Calculated properties

ZrTi2VN4 [No. 160] by optB88-vdW (remark: doubtful: it includes the strain energy of another functional's geometry) → formation energy -1.72 eV/atom
MgTiN2 [No. 59] by PBEsol → formation energy -1.18 eV/atom